Computed values

DFT-r2SCAN gives an O atom (bonded to 1 In, 1 Ga and 1 Zn at 1.84 to 2.13 Å) in amorphous In-Ga-Zn oxide (In:Ga:Zn = 1:3:2) (defect-free, quenched sample 1) (remark: such values missed their lab check; a learned potential made the glass) a quadrupole coupling C_Q of ¹⁷O of 3.40 MHz and a field-gradient asymmetry η of 0.85.
LAK on r²SCAN geometries gives an O atom (bonded to 3 In and 1 Zn; 3.11 Å from the defect) at interstitial H (charge -1; as a hydroxyl; nearest metals In at 2.5 Å, In at 2.7 Å, Ga at 2.9 Å, In at 3.0 Å and Ga at 3.0 Å) in low-density a-InGaZnO4 (ρ = 5.53 g/cm³) (remark: such values missed their lab check; a learned potential made the glass; it may ionize in a larger cell; metals trap two of the electrons, and in HSE06 such forms are almost never as stable as charge +1) a quadrupole coupling C_Q of ¹⁷O of 2.08 MHz.
LAK on r²SCAN geometries predicts that an O atom (bonded to 4 In; 2.14 Å from the defect) at interstitial H (charge -1; as H on metal; nearest metals Ga at 1.5 Å, In at 2.3 Å, In at 2.5 Å, In at 3.3 Å and Ga at 3.4 Å) in amorphous In-Ga mixed oxide with a molar In-to-Ga ratio of 3:1 (remark: such values missed their lab check; a learned potential made the glass; usually not the lowest form at this charge; includes a lasting rearrangement of the glass) has a quadrupole coupling C_Q of ¹⁷O of -2.52 MHz.
DFT-r2SCAN predicts that an O atom (bonded to 2 In and 2 Zn at 2.00 to 2.21 Å) in amorphous In-Ga-Zn oxide (In:Ga:Zn = 3:1:1) (defect-free, quenched sample 4) (remark: such values missed their lab check; a learned potential made the glass) has a quadrupole coupling C_Q of ¹⁷O of 2.42 MHz and a field-gradient asymmetry η of 0.39.
LAK on r²SCAN geometries gives an O atom (bonded to 1 In and 3 Zn; 3.04 Å from the defect) at an O vacancy (charge 0; the missing O was bonded to 4 Zn; nearest metals Zn at 1.7 Å, Zn at 1.9 Å, Zn at 1.9 Å, Zn at 3.0 Å and In at 3.4 Å) in amorphous 1:1:4 indium-gallium-zinc oxide (remark: such values missed their lab check; a learned potential made the glass) a quadrupole coupling C_Q of ¹⁷O of 3.31 MHz.
DFT-r2SCAN gives an O atom (bonded to 1 In and 3 Zn; 2.85 Å from the defect) at an O vacancy (charge +2; the missing O was bonded to 3 In and 1 Zn; nearest metals Zn at 2.1 Å, In at 2.5 Å, In at 2.8 Å, In at 2.9 Å and Zn at 3.2 Å) in amorphous In-Ga-Zn oxide (In:Ga:Zn = 5:1:3) (remark: such values missed their lab check; a learned potential made the glass; includes a lasting rearrangement of the glass; the sign means little, as η is near 1) a quadrupole coupling C_Q of ¹⁷O of -1.96 MHz and a field-gradient asymmetry η of 0.92.
r²SCAN with semicore states gives an O atom (bonded to 3 Ga at 1.83 to 1.96 Å) in amorphous In-Ga mixed oxide with a molar In-to-Ga ratio of 1:1 (pristine structure from quench run 3) (remark: such values missed their lab check; a learned potential made the glass) a quadrupole coupling C_Q of ¹⁷O of 5.95 MHz.
LAK on r²SCAN geometries gives an O atom (bonded to 1 Ga and 2 Zn; 2.90 Å from the defect) at an O vacancy holding one H (charge -1; as H on metal; the missing O was bonded to 2 Ga and 1 Zn; nearest metals Ga at 1.6 Å, Ga at 1.7 Å, Zn at 2.1 Å, Zn at 2.6 Å and Zn at 3.5 Å) in amorphous Ga-Zn mixed oxide with a molar Ga-to-Zn ratio of 1:2 (remark: such values missed their lab check; a learned potential made the glass; metals trap two of the electrons, and in HSE06 such forms are almost never as stable as charge +1) a quadrupole coupling C_Q of ¹⁷O of 4.28 MHz.
DFT-r2SCAN predicts that an O atom (bonded to 1 In, 1 Ga and 1 Zn; 2.81 Å from the defect) at interstitial H (charge -1; as H on metal; nearest metals Zn at 1.7 Å, In at 1.9 Å, Ga at 2.9 Å, Zn at 3.4 Å and Zn at 3.5 Å) in amorphous In-Ga-Zn oxide (In:Ga:Zn = 1:1:2) (remark: such values missed their lab check; a learned potential made the glass; usually not the lowest form at this charge) has a quadrupole coupling C_Q of ¹⁷O of 4.63 MHz and a field-gradient asymmetry η of 0.40.
LAK on r²SCAN geometries gives an O atom (bonded to 2 In and 1 Ga; 3.92 Å from the defect) at an O vacancy holding one H (charge +1; as H on metal; the missing O was bonded to 2 In and 2 Ga; nearest metals Ga at 1.8 Å, Ga at 2.2 Å, In at 2.3 Å, In at 2.7 Å and Ga at 3.5 Å) in amorphous In-Ga oxide (In:Ga = 1:2) (remark: such values missed their lab check; a learned potential made the glass; includes a lasting rearrangement of the glass) a quadrupole coupling C_Q of ¹⁷O of 5.54 MHz.
HSE06 on r²SCAN geometries gives an O atom (bonded to 2 Ga and 1 Zn; to 1 In and 2 Ga without the defect; 2.65 Å from the defect) at interstitial H (charge -1; as H on metal; nearest metals Ga at 1.7 Å, Ga at 1.8 Å, In at 2.7 Å, Zn at 3.0 Å and Ga at 3.3 Å) in amorphous 2:1:2 indium-gallium-zinc oxide (remark: such values missed their lab check; a learned potential made the glass; usually not the lowest form at this charge) a quadrupole coupling C_Q of ¹⁷O of 4.12 MHz.
HSE06 on r²SCAN geometries gives an O atom (of a hydroxyl; neighbours In at 2.09 Å (which has 5 O), In at 2.19 Å (6 O); H at 0.985 Å; 0.98 Å from the defect) at interstitial H (charge +1; as a hydroxyl; nearest metals In at 2.5 Å, In at 2.7 Å, In at 2.7 Å, In at 2.9 Å and Ga at 2.9 Å) in amorphous 3:2:1 indium-gallium-zinc oxide (remark: such values missed their lab check; a learned potential made the glass; the sign means little, as η is near 1) a quadrupole coupling C_Q of ¹⁷O of 5.45 MHz and a field-gradient asymmetry η of 0.79.
LAK on r²SCAN geometries gives an O atom (bonded to 3 In and 1 Zn; 3.05 Å from the defect) at an O vacancy (charge +2; the missing O was bonded to 4 In; nearest metals In at 2.3 Å, In at 2.3 Å, In at 2.5 Å, In at 2.6 Å and Ga at 3.7 Å) in amorphous In-Ga-Zn oxide (In:Ga:Zn = 4:1:1) (remark: such values missed their lab check; a learned potential made the glass) a quadrupole coupling C_Q of ¹⁷O of 3.21 MHz.
HSE06 on r²SCAN geometries predicts that an O atom (bonded to 2 In and 2 Zn; 3.27 Å from the defect) at an O vacancy (charge 0; the missing O was bonded to 2 In and 2 Zn; nearest metals In at 2.0 Å, Zn at 2.0 Å, Zn at 2.1 Å, In at 2.4 Å and Zn at 3.4 Å) in amorphous In-Zn mixed oxide with a molar In-to-Zn ratio of 1:2 (remark: such values missed their lab check; a learned potential made the glass; it may ionize in a larger cell; the sign means little, as η is near 1) has a quadrupole coupling C_Q of ¹⁷O of -1.27 MHz.
DFT-r2SCAN predicts that an O atom (bonded to 2 In and 1 Ga; 3.13 Å from the defect) at an O vacancy (charge 0; the missing O was bonded to 1 In, 1 Ga and 1 Zn; nearest metals Ga at 1.5 Å, In at 1.7 Å, Zn at 2.0 Å, Ga at 3.1 Å and Zn at 3.5 Å) in amorphous 2:1:1 indium-gallium-zinc oxide (remark: such values missed their lab check; a learned potential made the glass) has a quadrupole coupling C_Q of ¹⁷O of 4.55 MHz and a field-gradient asymmetry η of 0.46.
DFT-r2SCAN gives an O atom (bonded to 1 In, 2 Ga and 1 Zn; 3.74 Å from the defect) at interstitial H (charge -1; as a hydroxyl; nearest metals Zn at 2.3 Å, Zn at 2.4 Å, Ga at 2.7 Å, Zn at 2.7 Å and Ga at 2.7 Å) in amorphous 2:2:1 indium-gallium-zinc oxide (remark: such values missed their lab check; a learned potential made the glass; the structure isn't a minimum in HSE06; metals trap two of the electrons, and in HSE06 such forms are almost never as stable as charge +1) a quadrupole coupling C_Q of ¹⁷O of -3.37 MHz and a field-gradient asymmetry η of 0.54.
HSE06 on r²SCAN geometries predicts that an O atom (bonded to 3 In; 3.92 Å from the defect) at interstitial H (charge -1; as a hydroxyl; nearest metals Ga at 2.2 Å, Zn at 2.2 Å, Ga at 2.5 Å, Zn at 2.6 Å and In at 3.1 Å) in amorphous 4:2:3 indium-gallium-zinc oxide (remark: such values missed their lab check; a learned potential made the glass; metals trap two of the electrons, and in HSE06 such forms are almost never as stable as charge +1; includes a lasting rearrangement of the glass) has a quadrupole coupling C_Q of ¹⁷O of 5.61 MHz.
DFT-r2SCAN predicts that an O atom (bonded to 1 Ga and 3 Zn; 3.47 Å from the defect) at an O vacancy (charge +2; the missing O was bonded to 2 Ga and 2 Zn; nearest metals Ga at 2.5 Å, Zn at 2.6 Å, Zn at 3.0 Å, Ga at 3.1 Å and Zn at 3.1 Å) in amorphous Ga-Zn mixed oxide with a molar Ga-to-Zn ratio of 1:1 (remark: such values missed their lab check; a learned potential made the glass) has a quadrupole coupling C_Q of ¹⁷O of 2.07 MHz and a field-gradient asymmetry η of 0.21.
DFT-r2SCAN gives an O atom (bonded to 3 Ga; 3.82 Å from the defect) at interstitial H (charge -1; as a hydroxyl; nearest metals Ga at 2.6 Å, Ga at 2.6 Å, In at 2.8 Å, Ga at 3.1 Å and Ga at 3.1 Å) in amorphous In-Ga oxide (In:Ga = 1:5) (remark: such values missed their lab check; a learned potential made the glass; metals trap two of the electrons, and in HSE06 such forms are almost never as stable as charge +1) a quadrupole coupling C_Q of ¹⁷O of 5.44 MHz and a field-gradient asymmetry η of 0.15.
LAK on r²SCAN geometries gives an O atom (bonded to 4 In; 3.07 Å from the defect) at interstitial H (charge -1; as a hydroxyl; nearest metals In at 2.3 Å, In at 2.7 Å, Zn at 2.8 Å, In at 2.8 Å and Zn at 3.0 Å) in amorphous In-Zn oxide (In:Zn = 1:1) (remark: such values missed their lab check; a learned potential made the glass; it may ionize in a larger cell; metals trap two of the electrons, and in HSE06 such forms are almost never as stable as charge +1; includes a lasting rearrangement of the glass) a quadrupole coupling C_Q of ¹⁷O of -1.95 MHz.
DFT-r2SCAN predicts that an O atom (bonded to 3 In; 3.54 Å from the defect) at interstitial H (charge -1; as H on metal; nearest metals In at 2.0 Å, In at 2.0 Å, In at 2.7 Å, In at 3.1 Å and In at 3.2 Å) in amorphous In-Zn mixed oxide with a molar In-to-Zn ratio of 5:1 (remark: such values missed their lab check; a learned potential made the glass; usually not the lowest form at this charge; includes a lasting rearrangement of the glass) has a quadrupole coupling C_Q of ¹⁷O of 5.21 MHz and a field-gradient asymmetry η of 0.24.
HSE06 on r²SCAN geometries predicts that an O atom (bonded to 4 Zn; to 1 In and 3 Zn without the defect; 3.88 Å from the defect) at an O vacancy (charge +2; the missing O was bonded to 1 In and 3 Zn; nearest metals Zn at 2.0 Å, Zn at 2.3 Å, In at 2.6 Å, Zn at 2.7 Å and Zn at 3.3 Å) in amorphous In-Zn mixed oxide with a molar In-to-Zn ratio of 1:3 (remark: such values missed their lab check; a learned potential made the glass) has a quadrupole coupling C_Q of ¹⁷O of -3.11 MHz.
DFT-r2SCAN predicts that an O atom (neighbours Ga at 1.78 Å (which has 4 O), Ga at 1.79 Å (4 O); 2.95 Å from the defect) at an O vacancy holding one H (charge -1; as H on metal; the missing O was bonded to 3 Ga; nearest metals Ga at 1.5 Å, Ga at 1.6 Å, Ga at 2.1 Å, Ga at 2.7 Å and Ga at 3.4 Å) in amorphous 1:4:1 indium-gallium-zinc oxide (remark: such values missed their lab check; a learned potential made the glass; metals trap two of the electrons, and in HSE06 such forms are almost never as stable as charge +1) has a quadrupole coupling C_Q of ¹⁷O of -6.81 MHz and a field-gradient asymmetry η of 0.23.
HSE06 on r²SCAN geometries gives an O atom (bonded to 3 Ga; 3.68 Å from the defect) at an O vacancy (charge +2; the missing O was bonded to 3 Ga; nearest metals Ga at 2.4 Å, Ga at 2.5 Å, Ga at 2.6 Å, Ga at 3.5 Å and Ga at 3.5 Å) in amorphous Ga2O3 (remark: such values missed their lab check; a learned potential made the glass; includes a lasting rearrangement of the glass) a quadrupole coupling C_Q of ¹⁷O of 3.89 MHz.
HSE06 on r²SCAN geometries predicts that an O atom (bonded to 4 Zn; 2.59 Å from the defect) at interstitial H (charge -1; as a hydroxyl; nearest metals Zn at 2.4 Å, Zn at 2.4 Å, Zn at 2.6 Å, Zn at 2.8 Å and Zn at 2.9 Å) in amorphous In-Zn mixed oxide with a molar In-to-Zn ratio of 1:5 (remark: such values missed their lab check; a learned potential made the glass; it may ionize in a larger cell; metals trap two of the electrons, and in HSE06 such forms are almost never as stable as charge +1; includes a lasting rearrangement of the glass) has a quadrupole coupling C_Q of ¹⁷O of 2.86 MHz.
LAK on r²SCAN geometries predicts that an O atom (bonded to 1 In and 2 Zn; 2.72 Å from the defect) at interstitial H (charge -1; as H on metal; nearest metals Zn at 1.7 Å, In at 1.9 Å, Ga at 2.4 Å, Zn at 3.2 Å and In at 3.3 Å) in amorphous 3:1:2 indium-gallium-zinc oxide (remark: such values missed their lab check; a learned potential made the glass; usually not the lowest form at this charge) has a quadrupole coupling C_Q of ¹⁷O of 4.37 MHz.
DFT-r2SCAN predicts that an O atom (neighbours Ga at 1.83 Å (which has 4 O), Ga at 1.85 Å (3 O); 2.67 Å from the defect) at interstitial H (charge -1; as H on metal; nearest metals Ga at 1.5 Å, Ga at 2.7 Å, In at 2.8 Å, Ga at 3.0 Å and Ga at 3.0 Å) in amorphous 1:2:1 indium-gallium-zinc oxide (remark: such values missed their lab check; a learned potential made the glass; usually not the lowest form at this charge; includes a lasting rearrangement of the glass; the sign means little, as η is near 1) has a quadrupole coupling C_Q of ¹⁷O of -4.63 MHz and a field-gradient asymmetry η of 1.
HSE06 on r²SCAN geometries predicts that an O atom (bonded to 3 In and 1 Ga; 2.60 Å from the defect) at an O vacancy holding one H (charge +1; as H on metal; the missing O was bonded to 3 In and 1 Ga; nearest metals In at 2.1 Å, Ga at 2.1 Å, In at 2.4 Å, In at 2.6 Å and In at 3.3 Å) in amorphous In-Ga mixed oxide with a molar In-to-Ga ratio of 2:1 (remark: such values missed their lab check; a learned potential made the glass) has a quadrupole coupling C_Q of ¹⁷O of -2.99 MHz.